compound	space group	case	functional	remark	result	measured
RhAl<sub>5</sub>	Amm2	-	AM05	-	density of states within about 0.2 eV of the Fermi level 0.404 states/eV per atom	-
PtCoO<sub>2</sub> delafossite	-	at p = 3 GPa	DFT-PBEsol	doubtful	density of states within about 0.2 eV of the Fermi level 0.187 states/eV per atom; Drude plasma energy (along c) 0.213 eV; resistivity times mean free path, ρλ (along c) 6291 10⁻¹⁶ Ω m²	-
MgAl<sub>2</sub>CGe	P3m1	at p = 3 GPa	DFT (LDA)	-	density of states within about 0.2 eV of the Fermi level 0.178 states/eV per atom	-
Fe<sub>2</sub>Co<sub>3</sub>Ni<sub>3</sub>	P4mm	-	DFT-PBE	-	density of states within about 0.2 eV of the Fermi level 0.766 states/eV per atom; spin polarisation near the Fermi level -54.92 %; largest spin moment on one atom 2.682 μB	-
KRbMn2O3	R-3m	at 3 GPa	DFT (r2SCAN)	-	density of states within about 0.2 eV of the Fermi level 0.348 states/eV per atom; spin polarisation near the Fermi level 66.04 %; largest spin moment on one atom 3.489 μB	-
bcc Fe	Im-3m	+3% biaxial strain in the (001) plane, other dimensions held	DFT-PBEsol	-	density of states within about 0.2 eV of the Fermi level 0.989 states/eV per atom; mean Fermi velocity 3.754 10⁵ m/s; spin polarisation near the Fermi level 37.59 %; largest spin moment on one atom 2.260 μB	unstrained Fe (α, Im-3m): ordered moment = 2.175 μB (for Fe, 300 K, spin moment)
LiFeP	P4/nmm	-3% strain applied along the [001] axis	LDA (VWN)	-	density of states within about 0.2 eV of the Fermi level 0.502 states/eV per atom	-
Cd<sub>3</sub>In<sub>2</sub>Ge<sub>3</sub>C<sub>2</sub>	P-6m2	at p = 3 GPa	MS2	-	density of states within about 0.2 eV of the Fermi level 0.396 states/eV per atom	-